Computed values

When an O atom (bonded to 2 In and 2 Zn; 3.93 Å from the defect) at an O vacancy (charge 0; the missing O was bonded to 3 In; nearest metals In at 1.8 Å, In at 1.9 Å, In at 2.3 Å, Ga at 3.2 Å and Zn at 3.6 Å) in low-density amorphous structure of InGaZnO₄ at 4.75 grams per cubic centimetre is calculated with r2SCAN (remark: not checked against measurements; a learned potential made the glass; with the core hole its sign may differ), the O 1s BE shift (initial state only) vs. mean O BE of the defect-free film is -0.25 eV and the change in the atom's initial-state O 1s binding energy on introducing the defect is -0.06 eV.